DFT results

* Cl-terminated Si0.5Ge0.5(100)-(2×1) (one Cl per dimer atom), one impact of a neutral 35 eV Ar atom, incident along the normal, aimed at a point 0.1 Å from the highest Si atom, on a line that passes 0.64 Å from Cl 1.9 Å above the top and 0.10 Å from Si at the top, slab at 0 K: r2SCAN molecular dynamics (remark: one trajectory, not a mean) smallest projectile–Cl internuclear distance during the collision 1.55 Å, smallest projectile–Ge internuclear distance during the collision 2.33 Å, smallest projectile–Si internuclear distance during the collision 2.82 Å, highest recoil energy among the slab's silicon atoms 3.03 eV, highest recoil energy among the slab's germanium atoms 4.97 eV, highest recoil energy among the slab's chlorine atoms 21.76 eV